DFT results

shorted capacitor of tetragonal (P42/nmc) HfO2 (100) between RuAl(110) electrodes, 8 cation planes thick, clamped to the polar phase's lattice, pseudocubic indices, fourfold axis in the plane along the polar phase's long axis, CsCl-type RuAl strained to fit the film, abrupt single-domain model | spin-polarized r²SCAN+rVV10 on geometries relaxed without spin (remark: the same calculation in HSE06 missed its lab check; the film's middle turned polar) | electron injection barrier (average of top and bottom contacts) 1.52 eV | mean Schottky barrier for holes at the two interfaces 3.45 eV
shorted MIM capacitor with a wurtzite Al₀.₆₇Sc₀.₃₃N(0001) dielectric and Mo(110) electrodes, 8 cation planes thick, ordered alloy with zigzag chains of the rarer cation, bcc Mo strained to fit the film, abrupt single-domain model, with 1/3 N removed and 1/3 O added for each outermost cation at its top interface, polarized away from the top interface | LDA on r²SCAN+rVV10 geometries (remark: the same calculation in HSE06 missed its lab check) | φBn at the interface where P points from the electrode into the film 0.79 eV | φBn at the interface where P points from the film into the electrode 1.12 eV | hole SBH at the interface on the tail side of the polarization vector 2.04 eV | Schottky barrier for holes ΦBp (P toward the contact) 1.71 eV